Q: What does DFT-r2SCAN give for Mg at the Σ9 (111)/(-1-15)[1-10] asymmetric tilt grain boundary in fcc Cu (substituting for Cu 3.2 Å from the boundary plane, one solute atom per 1.00 nm²) (remark: this method missed its lab check)?
A: The segregation energy relative to a substitutional site in bulk Cu (negative = favorable segregation) is -0.30 eV.